DFT results

r²SCAN+rVV10 gives NaAgPbBr4 in Imma an electron density of states mass of 0.87 m_e, an effective density of conduction states at 300 K of 2e+19 per cm³, a distance to the next conduction band of 0.13 eV, a hole mass of 2.8 m_e, a hole density of states mass of 4.7 m_e and an effective density of valence states at 300 K of 2.6e+20 per cm³.
r²SCAN predicts that the Y-Co-Ir-Al compound Y2CoIrAl in #44 has a mean interband ε2 from 800 to 2500 nm of 33.